{"compound": "Mo2 Se1 Te3", "space_group": "P63/mmc, hexagonal", "method": "r2SCAN+rVV10", "volume per atom [Å3/atom]": 25}
{"compound": "O3 Ra1 Si1", "space_group": "P-1, triclinic", "method": "DFT-r2SCAN", "shear modulus G [GPa]": 21, "E [GPa]": 58}
{"compound": "Ba1 Fe2 Nb2 O12 Pb3", "space_group": "P42nm, tetragonal", "method": "r2SCAN+U, an upper bound", "stabilisation energy of the polar phase relative to the non-polar reference [meV atom⁻¹]": 10.2, "polarization switching barrier [meV atom⁻¹]": 10.2}
{"compound": "Ga1 Lu3 O9 Si1 Sr1", "space_group": "P21/c, monoclinic", "method": "DFT-r2SCAN", "shear modulus G [GPa]": 69}
{"compound": "Li2Mg12ScAlO16", "space_group": "R-3m", "system": "(10-14) surface", "method": "r2SCAN+rVV10", "E_surf [J/m^2]": 1.2}
{"compound": "Ti2TlC MAX phase", "system": "(10-10)-oriented surface", "method": "DFT-r2SCAN", "E_surf [J/m^2]": 1.8}
{"compound": "Cu3BeS4", "space_group": "I-42m", "system": "spin-orbit: if heavy", "method": "phonons alone in r2SCAN, at 300 K", "intrinsic (phonon-limited) resistivity ρ_e-ph at T = 300 K (r²SCAN plus SOC correction, if any) [μΩ·cm]": 24.81, "electron mean free path λ at 300 K (r2SCAN, with any SOC correction) [nm]": 8.7}
{"compound": "Cr12 O17", "space_group": "C2, monoclinic", "method": "r2SCAN+U", "net magnetic moment μ [μB per atom]": 0.0}
{"compound": "gadolinium niobate", "space_group": "C2/c, monoclinic", "method": "DFT-r2SCAN", "volume per atom [Å3/atom]": 13}
{"compound": "Ge2 Pb1 Sn1 Te4", "space_group": "R3m, rhombohedral", "system": "temperature: 600, bands: hse06, carriers: holes, doping: 19", "method": "AMSET without the carriers' screening of phonons (r2SCAN's bands fitted to HSE06's, with spin-orbit coupling)", "Fröhlich scattering rate for holes in the pristine material at 600 K [per ps]": 73.1, "thermoelectric power from AMSET for 10¹⁹ holes/cm³ at 600 K [μV/K]": 354}
{"compound": "Sc1 Se2", "space_group": "C2/m, monoclinic", "system": "temperature: 300", "method": "Boltzmann equation in r2SCAN", "κ_l,avg (300 K, phonon BTE, r2SCAN) [W/(m K)]": 5.77, "minimum over directions of the r2SCAN lattice thermal conductivity (LTC) at 300 K [W/(m K)]": 2.80, "κ_L,max/κ_L,min (r2SCAN, 300 K)": 2.7, "mean relative phonon linewidth at 300 K (r2SCAN) [%]": 1.6, "proportion of κ_L due to wave-like phonon tunnelling at 300 K (Boltzmann equation, r2SCAN) [%]": 2.21}
{"compound": "Cr1 Lu2 O7 Sb1", "space_group": "C2/c, monoclinic", "method": "r2SCAN+U", "compression modulus [GPa]": 193}
{"compound": "Ca2Fe3Sb(PO4)6", "space_group": "R3", "system": "(11-26) surface", "method": "r2SCAN+U", "remark": "perhaps lowered by a distortion", "E_surf [J/m^2]": 0.9}
{"compound": "Hf1 N4 Sc3", "space_group": "Cmmm, orthorhombic", "method": "DFT-r2SCAN", "current spin polarisation (positive for majority spin) [%]": 0.00, "lowest plasma frequency ω_p along any direction [eV]": 5.02, "ω_p (maximum over directions) [eV]": 5.22, "ρ × λ [10⁻¹⁶ Ω m²]": 16.4, "resistivity times electron mean free path along the axis where the product is smallest [10⁻¹⁶ Ω m²]": 16.0, "ρ × λ (worst-case axis) [10⁻¹⁶ Ω m²]": 17.3}
{"compound": "trifluorosulfonium tetrafluoroborate", "space_group": "P63mc, hexagonal", "method": "DFT-HSE06", "computed E_g^dir [eV]": 7.99}
{"compound": "Ba4 P2 Pd1", "space_group": "I-42d, tetragonal", "system": "(112)-oriented surface", "method": "r2SCAN+rVV10", "E_surf [J/m^2]": 0.7}
{"compound": "Er1 Ru4 Sc1 Zr2", "space_group": "P4/mmm, tetragonal", "method": "r2SCAN, with independent particles", "film k at 365 nm": 2.48, "optical constant n of the film at a wavelength of 365 nm": 3.74}
{"compound": "double perovskite Ca2ScNbO6", "method": "DFT-HSE06", "computed E_gap [eV]": 4.9}
{"compound": "B1 Se3 W1", "space_group": "P-3m1, trigonal", "method": "DD-r2SCANH with spin-orbit coupling", "computed E_gap [eV]": 1.6}
{"compound": "Hf1 N6 Sc4 Ti1", "space_group": "C2/m, monoclinic", "method": "DFT-r2SCAN", "volume per atom [Å3/atom]": 11}
{"compound": "Cu3Ag3Sn4Si6P12", "space_group": "C2", "method": "DFT-HSE06", "computed E_gap [eV]": 0.5}
{"compound": "Ag8 Ba1", "space_group": "Imm2, orthorhombic", "method": "DFT-r2SCAN", "net magnetic moment μ [μB per atom]": 0.0}
{"compound": "N2 Sc1 Zr1", "space_group": "R-3m, rhombohedral", "method": "r2SCAN+rVV10", "mass density [g/cm³]": 5.86, "E_hull (compound itself excluded from the hull) [meV atom⁻¹]": 11, "cohesive energy [eV atom⁻¹]": 7.12, "Fermi-level density of states [per eV per atom]": 0.24}
{"compound": "Hf1 I2", "space_group": "P63/mmc, hexagonal", "method": "r2SCAN+D4", "net magnetic moment μ [μB per atom]": 0.0}
{"compound": "Ca3 Ir1 La1", "space_group": "Cmcm, orthorhombic", "method": "DFT-r2SCAN", "hyperbolic bandwidth [eV]": 0.00, "C*_ab": 8, "CIELAB L*": 77, "redness (a*)": 5, "b* value": 7, "minimum plasma energy over polarizations [eV]": 2.29}
{"compound": "Ag2 F7 N1 O1", "space_group": "P1, triclinic", "system": "(-111)-oriented surface", "method": "r2SCAN+rVV10", "remark": "may be polar", "E_surf [J/m^2]": 0.3}
{"compound": "In1 Ir1 O6 Sr2", "space_group": "C2/m, monoclinic", "method": "DFT-r2SCAN", "mass density [g/cm³]": 7.31, "E_hull (compound itself excluded from the hull) [meV atom⁻¹]": 11, "cohesive energy [eV atom⁻¹]": 5.09}
{"compound": "Hf1 O4 Sn1", "space_group": "Cmmm, orthorhombic", "system": "temperature: 300", "method": "DFT-r2SCAN", "c-axis lattice thermal conductivity at 300 K from the Boltzmann transport equation with r2SCAN [W/(m K)]": 46.45}
{"compound": "O7 Pb1 Ti3", "space_group": "R-3m, rhombohedral", "method": "DFT-HSE06", "remark": "without LO-TO splitting", "highest optical phonon frequency at Γ [cm⁻¹]": 836}
{"compound": "Ru1 Si7", "space_group": "R-3, rhombohedral", "method": "DFT-r2SCAN", "compression modulus [GPa]": 133}
{"compound": "Al3 Co2 Mn5 V2", "space_group": "P-3m1, trigonal", "system": "(11-20)-oriented surface", "method": "DFT-r2SCAN", "E_surf [J/m^2]": 2.1}
{"compound": "Al2 Si4 Y3 Zn2", "space_group": "P63/mmc, hexagonal", "method": "r2SCAN, with independent particles", "film k at 365 nm": 2.65, "optical constant n of the film at a wavelength of 365 nm": 2.97}